Simulation summary

YNaSeTe [R3m, rhombohedral]; PBEsol; low-frequency dielectric constant 15
wurtzite gallium(III) phosphide; PBEsol (remark: doubtful); low-frequency dielectric constant 12; vs measured: GaP (cubic, F-43m): static permittivity = 11.1
ScHgRbF6 [P312, trigonal], +2.4% uniaxial strain along [11-20], other dimensions held; r2SCAN; low-frequency dielectric constant 7
BeLiVO4 [I-4]; PBEsol; low-frequency dielectric constant 8
PbMg2GeP2As2 [C2, monoclinic]; r2SCAN (remark: doubtful); low-frequency dielectric constant 14
CaHOF [R3m, rhombohedral], +0.8% biaxial strain in the (0001) plane; PBEsol; low-frequency dielectric constant 6
brownmillerite-type In2Sr2O5; PBEsol (remark: doubtful); low-frequency dielectric constant 14
AlAuSe2O8 [C2/m, monoclinic]; PBEsol; low-frequency dielectric constant 6
magnesium telluride [F-43m, cubic], +2% uniaxial strain along [001]; PBEsol; low-frequency dielectric constant 8; vs measured: unstrained MgTe (β, wurtzite, P63mc): static permittivity = 6.1
Cd2SnS4 [I-42m]; r2SCAN; low-frequency dielectric constant 9
Ag3AlGa2O6 [C2/m], -1% uniaxial strain along [001]; PBEsol (remark: doubtful); low-frequency dielectric constant 11
InScAg2S4 [I-4, tetragonal], +3.6% shear strain between [001] and [100]; PBEsol; low-frequency dielectric constant 10
CdLi2SiSe4 [I-42m, tetragonal]; PBEsol; low-frequency dielectric constant 9
Ti2Pd2GeSi [R3m], -1.2% biaxial strain in the (0001) plane; PBEsol (remark: doubtful); low-frequency dielectric constant 26
RuSr2H6 [Fm-3m, cubic], +1% biaxial strain in the (001) plane; r2SCAN; low-frequency dielectric constant 10
IrNaK2H6 [Fm-3m, cubic], -0.8% biaxial strain in the (110) plane; PBEsol; low-frequency dielectric constant 8
Mg3ZnSeS3 [Pmm2, orthorhombic]; r2SCAN+D4; low-frequency dielectric constant 7
Zn2CdMgS4 [P-42m, tetragonal]; PBEsol; low-frequency dielectric constant 9
HfSnO3 [R3m, rhombohedral], -4.5% biaxial strain in the (0001) plane, other dimensions held; PBEsol (remark: doubtful: two programs disagree under PBEsol); low-frequency dielectric constant 34
zinc-blende magnesium selenide [F-43m, cubic], +1.2% biaxial strain in the (111) plane; r2SCAN+D3(BJ); low-frequency dielectric constant 7
Nb3ZrO6 [R-3, rhombohedral]; r2SCAN; low-frequency dielectric constant 14
ScKC2O6 [R-3, rhombohedral]; PBEsol; low-frequency dielectric constant 8
zinc(II) oxide [R3m, rhombohedral]; PBEsol (remark: doubtful); low-frequency dielectric constant 10; vs measured: ZnO (P63mc): static permittivity = 8.5 (300 K)
Rb2SCl6 [Fm-3m, cubic], +1% uniaxial strain along [111], other dimensions held; r2SCAN; low-frequency dielectric constant 8